Task: estimate the BEEF-vdW result for Zr4GaPN2(11-20) (P-6m2) (8.3 Å film).
Answer: calculated band gap 0.00 eV

Task: estimate the PBEsol result for Cr_Nb in B1 columbium carbide (1 in 16) (remark: doubtful).
Answer: substitution energy 2.12 eV

Task: estimate the PET-OMat-S (machine-learned potential) result for LaInAl(11-20) (P-6m2) (4.8 Å film).
Answer: surface energy 0.90 J/m2

Q: What does PBEsol+D3 give for ordered Rb0.5Na0.5HgBr3(11-20) (R-3) (10.7 Å film) (remark: doubtful: the cells may differ in a second way, such as a distortion that only some of them made, so their differences needn't come from the stated change)?
A: The electron affinity is 4.02 eV.